{"formula": "cubic CoAl", "sg": "Pm-3m", "case": "tensile axis ∥ [100], all other σij = 0", "xc": "r2SCAN", "remark": "run without spin, though a magnetic state lies lower at the highest stress; past the first instability in r2SCAN", "transverse strain ε_[010] under an applied tensile strain of 27.5% [%]": -7.6, "transverse strain ε_[010] under an applied tensile strain of 30% [%]": -8.1, "transverse strain ε_[010] under an applied tensile strain of 32.5% [%]": -8.6, "transverse strain ε_[010] under an applied tensile strain of 35% [%]": -8.9, "transverse strain ε_[010] under an applied tensile strain of 37.5% [%]": -9.3, "transverse strain ε_[010] under an applied tensile strain of 40% [%]": -9.6}